{"formula": "Rb2KNaCu2As2", "sg": "Pm", "xc": "DFT-HSE06", "remark": "doubtful: it includes the strain energy of another functional's geometry", "energy of mixing from RbKCuAs and RbNaCuAs in the Ama2 structure [meV/atom]": -3.819}